Computed values

When monoclinic UWO6 (P21, no. 4) is calculated with r2SCAN+U, the ion-clamped dielectric constant is 5.09, the wavenumber of the softest optical phonon is 59 1/cm, the highest Γ-point phonon frequency including LO–TO splitting is 1003 1/cm, the largest principal refractive index is 2.31 and the largest principal Born effective charge of W is 9.67 e.
We ran r²SCAN on the (001) surface of tetragonal AgInS2 (P41212, no. 92) and found that its specific surface energy is 0.40 J/m².
We ran r2SCAN+rVV10 on triclinic Rb4Te3S3 (P1, no. 1) and found that its theoretical E_gap is 1.15 eV.
When Ca4(O2)F6 (P63/mmc) is calculated with r2SCAN+rVV10, the volume per atom is 13.4 Å³ per atom.
When CoGa3 (P42/mnm) is calculated with r²SCAN, the photon-energy span of the hyperbolic band is 0.00 eV, the C* (CIE L*C*h) is 3, the lightness in CIE L*a*b* colour space is 75, the CIELAB a* is 0.00, the CIELAB b* is -3 and the lowest of the three principal plasma energies is 2.46 eV.
We ran r²SCAN on hexagonal Mg2BeB2C (P-6m2, no. 187) and found that its ρ is 2.64 g/cm^3, its E_compound − E_competing phases is 136 meV/atom, its E_coh is 4.59 eV/atom and its DOS at EF is 0.16 per eV per atom.
We ran r2SCAN with the coupling to phonons on orthorhombic Sc3Bi2Se (Fddd, no. 70) and found that its Sommerfeld constant γ from r2SCAN is 7.54 mJ/(mol K²).
When rhombohedral Cd6InSb4I3 (R3, no. 146) (temperature: 300, grain: 50) is calculated with r2SCAN+rVV10, the lattice thermal conductivity along the most conductive direction at 300 K (BTE, r2SCAN) is 0.64 W/(m K), the direction-averaged phonon thermal conductivity of the isotopically pure crystal at 300 K from the Boltzmann transport equation with r2SCAN is 0.63 W/(m K), the relative weight of four-phonon processes in the scattering of heat-conducting phonons at 300 K (r2SCAN Boltzmann transport) is 31.3 %, the phonon mean free path at which the normalized cumulative κL reaches 0.5 (BTE with r2SCAN, T = 300 K) is 40.6 nm, the κL along a at 300 K (BTE, r2SCAN) is 0.64 W/(m K) and the BTE-calculated b-direction phonon thermal conductivity κph at 300 K in r2SCAN is 0.64 W/(m K).
When the (100) surface of InGa2S3 (Pnnm) is calculated with r2SCAN+rVV10, the specific surface energy is 0.66 J/m².
When AgAl2Ge2As5 (C2) (temperature: 300, grain: 50) is calculated with r²SCAN, the lattice thermal conductivity along the most conductive direction at 300 K (BTE, r2SCAN) is 8.24 W/(m K), the direction-averaged phonon thermal conductivity of the isotopically pure crystal at 300 K from the Boltzmann transport equation with r2SCAN is 8.12 W/(m K), the relative weight of four-phonon processes in the scattering of heat-conducting phonons at 300 K (r2SCAN Boltzmann transport) is 10.4 %, the phonon mean free path at which the normalized cumulative κL reaches 0.5 (BTE with r2SCAN, T = 300 K) is 242.1 nm, the κL along a at 300 K (BTE, r2SCAN) is 8.06 W/(m K) and the BTE-calculated b-direction phonon thermal conductivity κph at 300 K in r2SCAN is 7.88 W/(m K).
When NiAs-type MgPo is calculated with derived from AMSET without the carriers' screening of phonons (r2SCAN's bands fitted to HSE06's, with spin-orbit coupling), and from the phonons' Boltzmann equation (r2SCAN+rVV10), the figure of merit zT at 900 K and optimal electron doping, with κl scaled from its 300 K value is 0.81.
When tetragonal LiZn2SnO4 (I-42m, no. 121) is calculated with linear response in PBEsol, the electron-phonon coupling parameter λel-ph is 0.85.
We ran r²SCAN on trigonal Hf6Te2S (P-3m1, no. 164) and found that its α²F-weighted log-average phonon energy from r2SCAN is 11.1 meV and its λ × mean-squared phonon energy is 36 meV².
We ran r²SCAN on the (101) surface of tetragonal SrCu2Si2 (I4/mmm, no. 139) and found that its E_vac − EF is 2.30 eV.
When tetragonal YZnPO (P4/nmm, no. 129) is calculated with HSE, the total magnetic moment per atom is 0.00 Bohr magnetons per atom.
As measured, MoO3 (molybdite, Pnma) has a formation enthalpy of -745.2 kJ/mol (298 K). We ran r2SCAN+U on orthorhombic MoO3 (Ama2, no. 40) and found that its formation energy is -1.83 eV/atom.
We ran r²SCAN on the (100) surface of cubic Ca3Be3Te2O12 (Ia-3d, no. 230) and found that its specific surface energy is 1.72 J/m².
We ran r²SCAN on the (10-10) surface of hexagonal Zr3B2N2 (P-6m2, no. 187) and found that its specific surface energy is 2.49 J/m².
We ran r²SCAN on orthorhombic PtGe2 (Pnnm, no. 58) and found that its line resistivity at 8 nm linewidth and 300 K (square cross-section, r2SCAN) is 30.2 μΩ-cm.
We ran r2SCAN+U on the (311) surface of Ni6SiO8 (Fm-3m) (remark: may be polar) and found that its specific surface energy is 1.89 J/m².
We ran HSE on cubic MoRu2Zn (Fm-3m, no. 225) and found that its ρ is 10.90 g/cm^3 and its E_compound − E_competing phases is -72 meV/atom.
When PdS2 (Pbca) is measured, the formation enthalpy is -18.7 kcal/mol (298 K). We ran r2SCAN+rVV10 on monoclinic PdS2 (P21/c, no. 14) and found that its formation energy is -0.34 eV/atom.
We ran r2SCAN+rVV10 on the (01-13) surface of trigonal NaSc2PS2 (P-3m1, no. 164) and found that its specific surface energy is 0.77 J/m².
When the (201) surface of tetragonal HgIn2Te4 (P-42c, no. 112) is calculated with r2SCAN+rVV10 (remark: perhaps lowered by a distortion), the specific surface energy is 0.47 J/m².